{"formula": "WPt₃In₂", "sg": "P4/mmm, no. 123", "xc": "r2SCAN", "formation energy per atom [eV/atom]": -0.30}
{"formula": "GeO₂", "sg": "C2/c, no. 15", "xc": "r2SCAN+D3(BJ)-ATM", "remark": "doubtful: it includes the strain energy of another functional's geometry", "formation energy per atom [eV/atom]": -1.78, "experiment": "GeO2 (phase not stated): formation enthalpy -580 kJ/mol (298 K)"}
{"formula": "SrYIn₄", "sg": "I4̄m2, no. 119", "xc": "LDA", "formation energy per atom [eV/atom]": -0.39}
{"formula": "Nb₂TiAlC₂", "sg": "P6₃mc, no. 186", "xc": "HSE06", "remark": "doubtful: it includes the strain energy of another functional's geometry", "formation energy per atom [eV/atom]": -0.79}
{"formula": "PbZn₃Hg₂S₅Se", "sg": "Cm, no. 8", "xc": "LDA", "formation energy per atom [eV/atom]": -0.57}
{"formula": "Mg₃AuN", "sg": "Pm3̄m, no. 221", "xc": "PET-OMAD-S (machine-learned potential)", "formation energy per atom [eV/atom]": -0.60}
{"formula": "RbPtO6Br", "sg": "P312", "xc": "r2SCAN+D3(BJ)-ATM", "formation energy per atom [eV/atom]": -0.41}
{"formula": "NiBiSe", "sg": "Pmn2₁, no. 31", "xc": "r2SCAN+rVV10", "formation energy per atom [eV/atom]": -0.27}
{"formula": "TaPt", "sg": "P4/mmm, no. 123", "xc": "rMS-RPBEl", "formation energy per atom [eV/atom]": -0.71}
{"formula": "Ca₃Sn₂O₇", "sg": "Cmmm, no. 65", "xc": "MACE-MPA-0 (machine-learned potential)", "formation energy per atom [eV/atom]": -2.22}
{"formula": "ReMoS₃Te", "sg": "P3m1, no. 156", "xc": "rev-vdW-DF2", "formation energy per atom [eV/atom]": -0.56}
{"formula": "WIrCu", "sg": "P4/nmm, no. 129", "xc": "PBEsol", "formation energy per atom [eV/atom]": -0.02}